CaSr3O4 (Pm-3m), uniaxial ε_[001] = +1%, ε_⊥ = 0 by mBEEF → energy relative to the unstrained structure 0.874 meV atom⁻¹, uniaxial stress (tension positive) 1.711 GPa
Pt4Ru3Fe (I4/mmm) by PBEsol (remark: not the ground state) → spin polarisation near the Fermi level -1.03 %, Voigt–Reuss–Hill shear modulus 159.0 GPa, Young's modulus (Voigt–Reuss–Hill average) 403.8 GPa, highest zone-center phonon frequency of the computed cell 233.7 cm-1, Poisson's ratio (Hill) 0.270, longitudinal sound velocity v_l (polycrystalline) 5.463 km/s